tristrontium uranate (001) (space group No. 14)
functional: DFT-r2SCAN
γ$_{surf}$: 0.96 J/m²